Formula	Space group	System	Functional	Remark	Result
Cs2KMoF6	Fm-3m	Ra substituting for Cs, 1 in 6	DFT-r2SCAN	-	unit-cell edge length a 9.161 angstrom; mean dopant–neighbour distance over the 12 closest atoms 3.034 angstrom; ΔV_atom/V_atom -1.203 %
Al2Co2HfIr2Mn	P-4m2, no. 115	-	AM05	-	DOS within ~0.4 eV of EF 0.340 states/eV per atom; spin polarization P close to the Fermi level 29.88 %; largest local spin magnetic moment μ_spin 3.079 μ_B
MnSn2Y6(10-10) surface	P-62m, no. 189	film 20.9 angstroms in thickness	HISS	-	calculated band-gap energy 0.00 eV
Pd2Te3	P-3m1	(10-10) surface, 7.1 Å film	DFT-r2SCAN	-	work function φ 4.80 eV
Mg8In	I4/mmm	neutral Mg vacancy (next to 1 In and 11 Mg), 27-atom cell	DFT-HSE06	-	DOS within ~0.4 eV of EF 0.374 states/eV per atom
Sc6ZnBi2	P-62m	(10-10) surface, 13.5 Å film	BEEF-vdW	-	calculated band-gap energy 0.00 eV
Ir2NbRh	P4/mmm, no. 123	Zr at the Nb position, 1 out of 8	DFT-PBEsol	-	DOS within ~0.4 eV of EF 0.484 states/eV per atom
KLa2MnO5	Immm, no. 71	-	optB86b-vdW	-	total magnetic moment per atom 0.44 Bohr magnetons per atom
CoNi3Pt2(010) surface	Cm, no. 8	film 3.9 angstroms in thickness	HISS	doubtful: the run may have ended in a false, metastable or unconverged electronic or spin state	work function φ 4.36 eV
Ga2Al5N7	R3m	-	DFT-r2SCAN	-	unit-cell edge length a 3.116 angstrom; lattice parameter c 53.45 angstrom
Ca2N2P2SnZr	P2/m, no. 10	-	revTPSS	doubtful: it includes the strain energy of another functional's geometry	Ca2ZrSnN4–Ca2ZrSnP4 mixing energy (P2/m endmembers as reference) 317.0 meV/atom
Cu5Sc	F-43m, no. 216	Mg at the Sc position, 12.5% Mg-doped	DFT-r2SCAN	-	DOS within ~0.4 eV of EF 0.507 states/eV per atom